First-principles data

| crystal | system | method | remark | frozen-host vibration frequency of the fluorine atom for the softer of its two modes transverse to the path [cm⁻¹] | higher of the two F vibrational frequencies perpendicular to the path (host atoms fixed) [cm⁻¹] |
|---|---|---|---|---|---|
| transition state for F diffusion into Mo(100) | the most weakly bound atom of an adsorbed layer of 10.1 F atoms/nm² (8 per cell), with the others left on the surface, between its most stable site on the surface and that up to 2.15 Å deep | rev-vdW-DF2 | the saddle leads to a state with another adatom moved | 309 | 454 |